Simulation summary

compound & space group & system & functional & remark & result \\
\hline
Ag2Bi2O2SSe & P4mm & P substituting for S, 1 in 4 & r2SCAN+D3(BJ) & - & maximum spin magnetic moment on a single atom 0.287 Bohr magnetons \\
Bi$_{2}$RhY & C2/m, monoclinic & Au$_\text{Rh}$ center, sublattice concentration 1/8 & SOGGA & doubtful: the cells may differ in a second way, such as a distortion that only some of them made, so their differences needn't come from the stated change & electronic DOS in a window of about ±0.4 eV centered on the Fermi energy 0.549 states/eV per atom \\
Al$_{2}$NiTa & - & slab model of the (110) surface, thickness t ≈ 8 Å (ordered-cell indices) & DFT (PBEsol) & - & a 4.013 Å; cell parameter along the b axis 6.945 Å; mean nearest-neighbor separation 2.503 Å; height difference Δz between the highest and lowest atoms 6.162 Å \\
Ta$_{2}$NiS$_{6}$ & - & Va$_\text{S}^{0}$ center (next to 1 Ni) in a sheet, 27-atom simulation cell & HSE06 hybrid DFT & - & electronic DOS in a window of about ±0.4 eV centered on the Fermi energy 0.103 states/eV per atom; spin polarisation in the vicinity of the Fermi level 18.41 %; maximum spin magnetic moment on a single atom 0.795 Bohr magnetons \\
InLuBa$_{2}$O$_{5}$ & Cm, monoclinic & - & DFT (PBEsol) & - & average electron effective mass 0.40 m_0 \\
NaBC & P6$_{3}$/mmc, hexagonal & Sr$_\text{Na}$ center, Sr doping level: 7.14% & HSE06 hybrid DFT & - & calculated largest E$_{g}$ near the Fermi energy 1.478 eV; calculated gap between the highest occupied and lowest unoccupied levels 0.000 eV \\
Ti2O3 & Pbcn & - & PBEsol+DMFT & - & instantaneous d-shell moment (maximum over sites) 1.328 Bohr magnetons \\
ZnNiMg$_{4}$ & Fmmm, orthorhombic & Sn$_\text{Zn}$ center, sublattice concentration 1/4 & optB88-vdW & doubtful: it includes the strain energy of another functional's geometry & substitution energy -0.02 eV \\
Ga$_{3}$ZnCo$_{4}$ & P4/mmm, tetragonal & Va$_\text{Co}^{0}$ center (next to 4 Ga and 4 Zn), 32-atom simulation cell & DFT (PBEsol) & - & average outward movement of the atoms coordinating the defect site -0.061 Å; maximum atomic displacement in the host lattice 0.069 Å \\
Pt$_{2}$ZrSe$_{5}$Te & Cm, monoclinic & two-dimensional structure, 1 monolayer & r2SCAN+D3(BJ) & - & E$_{f}$ -0.61 eV atom⁻¹ \\
ZnBeS$_{2}$ (100) & Pna2$_{1}$, orthorhombic & d$_{slab}$ = 6.2 Å & r2SCAN meta-GGA & - & electron affinity 2.83 eV \\
Mg4In5Ga & - & (001) film, about 14 Å thick (on the ordered crystal's own axes), with Al for the outermost In & HISS & - & electronic DOS in a window of about ±0.2 eV centered on the Fermi energy 0.333 states/eV per atom \\
BaAg5Ga2 & Immm & - & r2SCAN meta-GGA & - & electronic DOS in a window of about ±0.2 eV centered on the Fermi energy 0.423 states/eV per atom \\
Zn$_{4}$AgSr$_{5}$ (101) & P4/mmm, tetragonal & d$_{slab}$ = 11.2 Å & optPBE-vdW & - & electronic DOS in a window of about ±0.2 eV centered on the Fermi energy 0.735 states/eV per atom \\
BaCuO2 & P4/mmm & - & r2SCAN meta-GGA & - & elastic constant C$_{33}$ 178.3 GPa; elastic constant C$_{44}$ 54.46 GPa; Poisson's ratio (Voigt–Reuss–Hill average) 0.267; isotropic aggregate V$_{P}$ 5.496 km s⁻¹; polycrystalline transverse sound velocity 3.099 km s⁻¹; Θ$_{D}$ (elastic) 415.5 K \\
SnTi$_{8}$ & I4/mmm, tetragonal & Va$_\text{Ti}^{0}$ center (next to 1 Sn and 11 Ti), supercell size: 27 atoms, chemical potential limit: Sn-rich & DFT-LDA & doubtful: it includes the strain energy of another functional's geometry & energy of formation 2.58 eV \\